First-principles data

Compound, System, Theory, Remark, Result
Ge-N bond breaking by aqueous H3PO4 etchant on surface-oxidized Ge nitride (surface cluster model Ge(OH)3-NHGe(OH)3), "3 additional explicit H₂O, etchant at 1 mol L⁻¹, associative reaction path", B3LYP-D4/C-PCM, this method missed its lab check, Gibbs energy rise at 25 °C (between the two points that set ωB97M-V's barrier) 13.3 kJ/mol
HF-mediated In–P bond scission in the InP model cluster In(OH)2(H2O)-PH2 in water, "no further explicit waters, etchant at 1 mol/L, a path on which the metal first binds the new group", ωB97M-V/SMD//B3LYP-D4, "this method missed its lab check; the metal has fewer neighbors than in many solids, so may react far more easily than its film; the metal may hold too few waters; ωB97M-V's barriers on metals are below measured ones", "Gibbs energy barrier at 25 °C (largest rise from the reactants or any minimum reached first, even off the path) 105.1 kJ/mol; log10 of the Eyring rate per bond in s⁻¹ (25 °C, 1 mol/L of etchant) -5.6"